amorphous HfO2 with 6.7 OH per nm², reaction O-H* + ZrCp(NMe2)3 → O-Zr(C5H5)(NMe2)2* + HNMe2 (ZrCp(NMe2)3 = (cyclopentadienyl)tris(dimethylamido)zirconium) at a full inhibitor layer of butanethiol (bound by BuSH + OH* → C4H9S* + H2O; 3.3 per nm²), less one molecule per cell,, 1.19 nm² cell by r2SCAN+rVV10 (remark: not checked against measurements; an unconfirmed saddle; one patch of a glass that a learned potential made) → saddle-point energy relative to the isolated reactants -0.61 eV, ETS − EIS, with the adsorbed state as initial state (IS) 0.40 eV